Formula; Space group; Case; Functional; Remark; Result
tetragonal barium yttrium tantalate; -; substitutional F impurity at the O site, site 8h at 0.24 0.29 0, in the growth that favours it most; r²SCAN with HSE06 band edges; further charges may be stable; defect formation energy at mid-gap -0.86 eV
rhombohedral Cu₃MgFe₂O₈; #166; neutral Mg vacancy, Mg-rich; r²SCAN+U; -; E_f 7.2 eV
cubic Ca₆In₂O(100) surface; #225; Ca₄O termination above Ca; r2SCAN meta-GGA; -; electron work function 2.9 eV
CuAu-ordered GaAlAs₂; -; As vacancy; HSE06 hybrid DFT; -; "trap level Et − Ev (+1/+3) 0.21 eV; trap depth Ec − Et (+1/+3) 1.63 eV; trap level Et − Ev (0/+1) 1.12 eV; trap depth Ec − Et (0/+1) 0.72 eV; trap level Et − Ev (-1/0) 1.14 eV; trap depth Ec − Et (-1/0) 0.71 eV"
cubic TmTl(111) surface; #221; a half layer of Tl termination above Tm; r2SCAN meta-GGA; -; outward relaxation of surface Tl atoms relative to the slab center -0.13 Å
Cd2ZnSe2S; Cmc21; Cd on Zn's site, in the growth that favours it most; r²SCAN+rVV10 with HSE06 band edges; -; defect formation energy at mid-gap 0.01 eV
orthorhombic AgNb₃O₈; #72; O interstitial, in equilibrium with the phases into which the crystal would decompose; r²SCAN with HSE06 band edges; further charges may be stable; defect formation energy at mid-gap 1.91 eV
rhombohedral Sr₁₄Al₈Ge₃(011̄2) surface; #148; Al termination above Sr, from the bulk band edges; HSE06 hybrid DFT; -; E_vac − E_CBM 2.4 eV
Cu2HgSnTe2Se2; C2; Hg vacancy, in the growth that favours it most; r²SCAN+rVV10 with HSE06 band edges; -; defect formation energy at mid-gap 0.99 eV
double perovskite Sr₂ScSbO₆; #14; interstitial H atom, in the growth that favours it most; r²SCAN with HSE06 band edges; -; "energy of formation for net charge +1 with the electron chemical potential at the VBM -1.53 eV; energy of formation for net charge 0 with the electron chemical potential at the VBM 3.34 eV; energy of formation for net charge -1 with the electron chemical potential at the VBM 7.02 eV"
HfSnSi2O7; C2; O vacancy, site 4c at 0.14 0.19 0.26, in the growth that favours it most; r²SCAN with HSE06 band edges; -; defect formation energy at mid-gap 2.90 eV
monoclinic YCuSe₂; #12; Cu vacancy, in the growth that favours it most; r²SCAN with HSE06 band edges; -; "energy of formation for net charge 0 with the electron chemical potential at the VBM 0.81 eV; energy of formation for net charge -1 with the electron chemical potential at the VBM 0.85 eV"
cubic hafnium tungstate; -; O vacancy, site 4a at 0.48 0.48 0.48; r²SCAN with HSE06 band edges; further charges may be stable; "trap level Et − Ev (+1/+2) 3.24 eV; trap depth Ec − Et (+1/+2) 2.20 eV"
orthorhombic dibarium silicide (Ba₂Si); #62; interstitial H atom, in the growth that favours it most; r²SCAN with HSE06 band edges; -; "energy of formation for net charge +1 with the electron chemical potential at the VBM 0.32 eV; energy of formation for net charge 0 with the electron chemical potential at the VBM 0.62 eV; energy of formation for net charge -1 with the electron chemical potential at the VBM 0.94 eV"
CsCl-type SmCd(111) surface; -; a half layer of Cd termination above Sm; r2SCAN meta-GGA; -; directionally averaged tensile surface stress 1.0 N/m
pseudowollastonite-type barium germanate; -; substitutional C impurity at the O site, site 8f at 0.11 0.31 0.75; HSE06 hybrid DFT; -; "trap level Et − Ev (+3/+4) 0.86 eV; trap depth Ec − Et (+3/+4) 4.55 eV; trap level Et − Ev (-2/-1) 4.62 eV; trap depth Ec − Et (-2/-1) 0.80 eV"
K2Sn(SH)6; R-3; -; r²SCAN+rVV10; -; "E_exf 16.7 meV/Å^2; exfoliation energy 57 meV per atom; monolayer IP 5.89 eV; electron affinity of an isolated layer 2.77 eV"
tetragonal Cd₂SnSiAs₄; #82; substitutional O impurity at the As site; r²SCAN+rVV10 with HSE06 band edges; further charges may be stable; "trap level Et − Ev (-1/+1) 0.46 eV; trap depth Ec − Et (-1/+1) 0.46 eV"
triclinic Na₂Cu₅Si₄O₁₄(122) surface; #2; O (out of SiO) termination above O, Si, Si (out of SiO) and O, from the bulk band edges; r2SCAN meta-GGA; -; E_vac − E_CBM 4.8 eV
Si(CN2)2; Pn-3m; (100) surface, ending in half a plane of Si over 2 N, from the bulk band edges; HSE06 hybrid DFT; -; ionisation energy 8.3 eV
B-tantalum pentoxide(201̄) surface; -; O termination above O (out of 3 O), Ta, O, 2 O (out of 3 O) and Ta; r2SCAN meta-GGA; -; "position of filled surface states above the valence band edge 0.27 eV; directionally averaged tensile surface stress -2.3 N/m"
rhombohedral sodium lutetium sulfide (NaLuS₂); #166; (101̄4) facet, S termination above NaLu; r2SCAN meta-GGA; -; outward relaxation of surface S atoms relative to the slab center 0.05 Å
K3Ge(OH)S3·H2O; P-1; O on S's site, site 2i at 0.16 0.89 0.74, in equilibrium with the phases into which the crystal would decompose; r²SCAN with HSE06 band edges; further charges may be stable; energy of formation for net charge 0 with the electron chemical potential at the VBM 0.36 eV
RbYS2; R-3m; Mg on Y's site; r²SCAN+rVV10 with HSE06 band edges; -; emission bandwidth at 300 K for electron capture by a center of charge 0 0.51 eV